According to DFT-PBEsol, InBi (indium bismuthide) (space group No. 136) (cell parameters taken from InSb) has a mean distance to the nearest neighbour of 2.808 Å and a mean distance from the Bi site to its 4 nearest neighbours of 2.833 Å.